crystal, system, method, remark, band position (harmonic approximation) [1/cm]
a-SiO2 (4.1 OH/nm²), "band of the rock of CH3 bonded to C (mixed with the C-C stretch of CH2 bonded to C and Si; wag of CH2 bonded to C and Si; one mode per cell) at the reacting site after the step O-H* + O-Si(nPr)Cl2* → (O)2Si(nPr)Cl* + HCl (earlier: Si(nPr)Cl3 binds at O-H and loses Cl as HCl), simulation cell of 1.5 nm²", PBEsol, "such values missed their lab check in r2SCAN+rVV10; one small patch, and a learned potential made the glass; the product may have lower forms", 1059